{"formula": "otherwise uncovered germanium (001) surface with 2×1 periodicity", "case": "reaction Cl* + H* → HCl(g) (recombinative desorption) at the two atoms of one dimer (Ge-Cl and Ge-H), surface cell area 2.56 nm²", "xc": "RPBE//r2SCAN+rVV10", "remark": "not checked against measurements", "reaction energy (to the separated products) [eV]": 1.29, "reaction energy (to the adsorbed products, before desorption) [eV]": 1.34, "desorption energy of the gaseous product [eV]": -0.06}